According to HSE06 on r2SCAN geometries, a Ga atom (bonded to 5 O; 3.98 Å from the defect) at interstitial H (charge -1; as a hydroxyl; nearest metals Ga at 2.4 Å, Ga at 2.4 Å, Ga at 2.8 Å, Ga at 3.2 Å and Ga at 3.4 Å) in a-Ga2O3 (remark: such values missed their lab check; a learned potential made the glass; metals trap two of the electrons, and in HSE06 such forms are almost never as stable as charge +1; includes a lasting rearrangement of the glass) has a quadrupole coupling C_Q of ⁷¹Ga of 22.7 MHz.
At the DFT (r2SCAN) level, a Ga atom (bonded to 4 O; 3.10 Å from the defect) at interstitial H (charge -1; as a hydroxyl; nearest metals In at 2.6 Å, Ga at 2.6 Å, Ga at 3.1 Å, In at 3.3 Å and Ga at 3.4 Å) in amorphous InGaZnO4 of low density (5.53 g/cm³) (remark: such values missed their lab check; a learned potential made the glass; metals trap two of the electrons, and in HSE06 such forms are almost never as stable as charge +1) shows a quadrupole coupling C_Q of ⁷¹Ga of 25.0 MHz and a field-gradient asymmetry η of 0.53.
At the DFT (r2SCAN) level, a Ga atom (bonded to 4 O; 2.49 Å from the defect) at an O vacancy holding two H (charge 0; as two H on metals; the missing O was bonded to 1 In and 2 Ga; nearest metals Ga at 1.8 Å, In at 2.1 Å, Ga at 2.9 Å, Ga at 3.0 Å and Ga at 3.3 Å) in amorphous In-Ga oxide (In:Ga = 1:1) (remark: such values missed their lab check; a learned potential made the glass; includes a lasting rearrangement of the glass) shows a quadrupole coupling C_Q of ⁷¹Ga of 28.3 MHz and a field-gradient asymmetry η of 0.82.
According to HSE06 on r2SCAN geometries, a Ga atom (bonded to 4 O at 1.80 to 1.85 Å) (the lower in coupling of 2 such) in a-In–Ga–Zn–O with cation ratio In:Ga:Zn = 1:2:1 (defect-free, quenched sample 3) (remark: such values missed their lab check; a learned potential made the glass) has a quadrupole coupling C_Q of ⁷¹Ga of -12.3 MHz.
At the DFT (r2SCAN) level, a Ga atom (bonded to 4 O; 3.94 Å from the defect) at an O vacancy holding one H (charge -1; as H on metal; the missing O was bonded to 3 Ga; nearest metals Ga at 1.5 Å, Ga at 1.7 Å, Ga at 1.9 Å, Ga at 3.3 Å and Ga at 3.5 Å) in amorphous Ga-Zn oxide (Ga:Zn = 5:1) (remark: such values missed their lab check; a learned potential made the glass; metals trap two of the electrons, and in HSE06 such forms are almost never as stable as charge +1) shows a quadrupole coupling C_Q of ⁷¹Ga of -17.4 MHz and a field-gradient asymmetry η of 0.62.